| compound | symmetry | system | functional | density of states N(E) averaged over approximately E_F ± 0.2 eV [states/eV per atom] |
|---|---|---|---|---|
| Sc2CuAl3 | Cm | on the lattice of Y2CuAl3 | r2SCAN+SOC | 0.667 |